Calculated properties

formula, system, functional, remark, result
a-HfO2 (6.7 OH/nm²), "I atom (in I3Si; bonded to Si; one of 3 alike) of reacted SiI4 (split into I3Si (on O) and I (on Hf)), at a coverage of 0.84/nm²", HSE06 ΔSCF on r2SCAN+rVV10 geometries, "its lab check passed, but had no case like this; one small patch, and a learned potential made the glass; other products may be lower", binding energy Eb of the iodine 3d5/2 level with respect to the vacuum level of the surface without adsorbates (calibrated to one measured line) 624.81 eV
adsorbate-free Ir(111), "I atom (bonded to Ti, and to 3 Ir of the surface) of intact adsorbed TiI4, at a coverage of 0.98/nm²", r2SCAN ΔSCF on r2SCAN+rVV10 geometries, "its lab check passed, but had no case like this; partly dissociated, with a bond stretched by over 18%; at best metastable, as a reacted form is lower", BE(I 3d5/2) relative to the Fermi edge with single-line experimental calibration 619.83 eV